* tetragonal ordered AlAs₀.₅P₀.₅ in P-4m2, -1% axial strain in the [110] direction: GGA-PBE mean transverse normal strain 0.330 %
* orthorhombic ordered Hf₀.₅Zr₀.₅O₂ in Cmmm, (001)-plane biaxial strain: -2%: GGA-PBEsol length of lattice vector a 6.691 Å, cell parameter along the b axis 6.705 Å, c lattice constant 3.265 Å, crystal density 7.566 g/cm3, average nearest-neighbor distance 2.052 Å, min. O–1NN distance 2.040 Å